DFT results

When Au$_4$In$_2$Sc$_3$Zn$_2$ in P-3m1 is calculated with r2SCAN, the nearest-neighbour bond length d(Au–Zn) is 2.59 Å, the nearest-neighbour bond length d(Au–In) is 2.78 Å and the nearest-neighbour bond length d(Sc–Au) is 2.87 Å. We ran r²SCAN+rVV10 on Ba3TiAs3 in Cmce and found that its titanium site moment is 0.57 Bohr magnetons. When La$_4$LiO$_8$Rh in Cmmm is calculated with HSE06, the calculated direct gap E$_g$^dir is 1.86 eV. When Sc5Ir4In in P4/mmm is calculated with r2SCAN, the DOS at E$_F$ with SOC is 0.23 per eV per atom.